DFT results

When CuSnI3 (R-3) is calculated with HSE06+D3, the theoretical smallest direct band-gap energy Eg,dir is 2.93 eV, the theoretical SOC-corrected band gap is 2.48 eV, the density ρ is 5.47 g/cm³ and the energy above the convex hull of competing phases is 48 meV atom⁻¹.